DFT results

[LDA] L10-ordered MnGa, (110) surface, film 7.6 angstroms in thickness: net magnetic moment μ = 1.45 Bohr magnetons per atom
[r2SCAN+rVV10] VCo₂Sn intermetallic (Fm-3m): net magnetic moment μ = 0.75 Bohr magnetons per atom [measured: saturation moment per atom = 0.3 μB (L2_1)]
[PBE] Mn2AlB2 MAB phase (Cmmm), (100) surface, 10.1 Å film: net magnetic moment μ = 0.52 Bohr magnetons per atom
[PBEsol] NiCu (C2/m): net magnetic moment μ = 0.11 Bohr magnetons per atom
[vdW-DF-cx] FeCo₂ intermetallic (Cmcm), (001) surface, film 8.1 angstroms in thickness: net magnetic moment μ = 1.89 Bohr magnetons per atom
[PBE] Ni2SiO4 (Fd-3m): net magnetic moment μ = 0.57 Bohr magnetons per atom
[PBEsol] rock-salt holmium bismuthide: net magnetic moment μ = 1.85 Bohr magnetons per atom
[PBEsol] MnFeGaBi intermetallic (Pmn2₁), (100) surface, film 6.2 angstroms in thickness: net magnetic moment μ = 1.34 Bohr magnetons per atom
[PBE] BaCr₂As₂ (barium chromium arsenide) (I4/mmm) (remark: not the ground state): net magnetic moment μ = 0.95 Bohr magnetons per atom
[optB86b-vdW] MnCo intermetallic (Pm-3m), (110) surface, film 6.0 angstroms in thickness: net magnetic moment μ = 1.94 Bohr magnetons per atom
[PBE] aluminum, (0001)-cut slab, thickness ~12 Å, Fe replacing the outermost Al atoms: net magnetic moment μ = 1.00 Bohr magnetons per atom
[PBEsol] orthorhombic perovskite calcium ruthenium trioxide: net magnetic moment μ = 0.23 Bohr magnetons per atom